First-principles data

At the DFT (LDA) level, monoclinic CsTlCu2Ti2Se6 (space group Pm, No. 6) (remark: doubtful: it includes the strain energy of another functional's geometry) shows a ΔE_mix vs. P21/m TlCuTiSe3 and P21/m CsCuTiSe3 of 10.08 meV/atom.

According to PET-OMAD-S+D3(BJ) (machine-learned potential), Cs2SnBr2I2 (space group I4/mmm) has a mean atomic volume of 42.0 Å3/atom.

At the MACE-MPA-0 (machine-learned potential) level, a Va_{S}⁰ center (site 1 of 2) in orthorhombic Pb3SnS2Se2 (space group Pmm2, No. 25) (pure-element reservoirs, 32-atom supercell) shows a formation energy E_f of 2.03 eV.

At the DFT (r2SCAN) level, a neutral Mo vacancy in CaMoO4 (space group I41/amd) (48-atom cell, from the pure elements) shows a formation energy E_f of 16.60 eV.

According to r2SCAN+rVV10, the hexagonal MoRu2Co (11-20) surface (space group P-6m2, No. 187) (film thickness 4.0 Å) has a surface energy σ of 2.96 J/m^2.

According to DFT (r2SCAN), the hexagonal Mg2FeGa3 (10-10) surface (space group P63/mmc, No. 194) (film thickness 4.5 Å) has a magnetic moment per atom of 0.45 μ_B/atom.

According to SCAN+rVV10, B substituting for N in AgNCO (space group R-3) (1 in 12) has a net spin magnetic moment per cell of 2 μ_B and a largest on-site spin moment of 0.652 μ_B.

At the vdW-DF-cx level, hexagonal IrGa2 (space group P-62m, No. 189) shows a DOS near EF (about ±0.4 eV) of 0.319 states/eV per atom.

According to HSE06+D3(BJ), a Va_{Br}⁰ center in tetragonal PH4Br (space group P4/nmm, No. 129) (pure-element reservoirs, 48-atom supercell) (remark: doubtful: it includes the strain energy of another functional's geometry) has a formation energy E_f of 4.34 eV.

At the DFT (PBEsol) level, orthorhombic Y3Au3Ag3In2Ga (space group Imm2, No. 44) shows an E_f of -0.57 eV atom⁻¹.

According to OFR2, a Va_{As}⁰ center (site 1 of 3) in tetragonal Ca2Pt3CuAs4 (space group P-4m2, No. 115) (pure-element reservoirs, 30-atom supercell) (remark: doubtful: it includes the strain energy of another functional's geometry) has a formation energy E_f of 0.85 eV.

According to DFT (PBEsol), a (110) film of Sc2CuS (about 10 Å thick (on the ordered crystal's own axes)) has a length of lattice vector a of 3.716 Å, a unit-cell parameter b of 10.51 Å, a nearest-neighbor distance averaged over all atoms of 2.490 Å and a thickness between the outermost atoms of 9.578 Å.

According to hybrid DFT (HSE06), the (010) surface of CoPdNi3 (space group Cm) (5.1 Å film) (remark: doubtful: the cells may be in different spin or electronic states, so their differences needn't come from the stated change) has a magnetic moment per atom of 1.02 μ_B/atom.

At the r2SCAN+D4 level, Sr substituting for K in KNaC2 (space group Pnma) (1 in 8) shows a net spin magnetic moment per cell of 1 μ_B and a largest on-site spin moment of 0.112 μ_B.

At the DFT (PBEsol) level, a Va_{P}⁰ center (site 4 of 6) in monoclinic ordered GaP0.75As0.25 (space group Pm, No. 6) (pure-element reservoirs, 32-atom supercell) shows a formation energy E_f of 3.14 eV.

According to hybrid DFT (HSE06), the trigonal ordered Cd0.25Zn0.75Se0.75Te0.25 (11-20) surface (space group P3m1, No. 156) (film thickness 4.1 Å) has a surface energy σ of 0.16 J/m^2.

At the hybrid DFT (HSE06) level, a Va_{H}⁰ center (9-fold site) in trigonal GdH3 (space group P-3c1, No. 165) (calculated in a cell of 24 atoms) shows a DOS near EF (about ±0.4 eV) of 0.028 states/eV per atom, a net spin magnetic moment per cell of 43 μ_B and a largest on-site spin moment of 6.958 μ_B.

At the rMS-RPBEl level, Hf substituting for Ta (site 2 of 3) in Ta2NbW3 (space group C2/m) (1 in 12) shows a DOS near EF (about ±0.4 eV) of 0.768 states/eV per atom.

At the r2SCAN+SOC level, a Pd_{Ir} center in trigonal RuIr2Si2 (space group P-3m1, No. 164) (1 out of 12) (remark: doubtful: it includes the strain energy of another functional's geometry) shows a ΔE_sub of -0.04 eV.

At the hybrid DFT (HSE06) level, trigonal BaCo2F6 (space group P-31m, No. 162) shows a magnetic moment per atom of 0.67 μ_B/atom.

At the DFT (PBEsol) level, the orthorhombic In2AlSb3 (100) surface (space group Pmmn, No. 59) (film thickness 7.5 Å) shows a DOS near EF (about ±0.2 eV) of 0.437 states/eV per atom.

At the HISS level, the B11 TiAg (101) surface (film thickness 10.8 Å) (remark: doubtful: it includes the strain energy of another functional's geometry) shows a surface energy σ of 1.92 J/m^2.

According to DFT (r2SCAN), a Va_{Ba}⁰ center (next to 2 Se and 4 Te) in orthorhombic ordered BaSe0.25Te0.75 (space group Cmmm, No. 65) (calculated in a cell of 32 atoms) has a mean radial shift ⟨Δr⟩ of the defect's first neighbours (negative if inward) of 0.106 Å and a maximum host-atom displacement of 0.272 Å.

According to hybrid DFT (HSE06), Cs3RbTeSSe4 (space group Cm) has a theoretical E_gap of 1.83 eV.